- Zn2CuTi3 [P4/mmm]: PBEsol+SOC density of electronic states g(E) within roughly 0.2 eV on either side of the Fermi level 1.228 states/eV per atom, largest local spin magnetic moment μ_spin 0.251 μ_B, maximum absolute m_orb over all atomic sites 0.005 μ_B
- Ag2InSn3 [Fmm2]: DFT-PBEsol atomic volume 23 A^3/atom
- GaCu2Ir [P4/mmm]: DFT-PBEsol θD^el 362.6 K
- AlGa2P2N [Cm]: DFT-r2SCAN longitudinal sound speed in the polycrystalline material 7.048 km s⁻¹, S-wave velocity of the polycrystalline material 4.080 km s⁻¹, θD^el 526.1 K
- Mn4Co3Fe [Im-3m]: MEAM (force field) longitudinal sound speed in the polycrystalline material 5.370 km s⁻¹, S-wave velocity of the polycrystalline material 2.366 km s⁻¹, θD^el 352.5 K
- AlCu2Ba [R-3m]: HSEsol density of electronic states g(E) within roughly 0.2 eV on either side of the Fermi level 0.436 states/eV per atom, average electron speed at the Fermi level 6.688 10⁵ m/s
- RhSn [P213]: DFT-HSE06 density of electronic states g(E) within roughly 0.2 eV on either side of the Fermi level 0.185 states/eV per atom
- SrMgAl4 [P6/mmm], +2% uniaxial strain along [11-20], other dimensions held: mBEEF density of electronic states g(E) within roughly 0.2 eV on either side of the Fermi level 0.425 states/eV per atom
- IrCoTa10 [C2/m]: PET-OMat-S (machine-learned potential) E_f -0.1 eV per atom
- GaAlP2 [R3m]: DFT-PBEsol bulk elastic modulus 78 GPa
- K3O4F [I4/mmm]: HSEsol calculated electronic band gap 0.0 eV
- ordered In0.75Ga0.25SbSe [Cm]: r²SCAN+D3(BJ) me* 0.30 m_0